Simulation summary

Q: What does r2SCAN meta-GGA give for S solute atom at the Σ3 (111) symmetric tilt grain boundary about [1-10] in fcc Ir (Ir-site substitution, d = 1.8 Å from the GB plane, GB area per solute 0.77 nm²) (remark: this method missed its lab check)?
A: The E_seg relative to a substitutional site in bulk Ir (negative if bound) is -0.14 eV.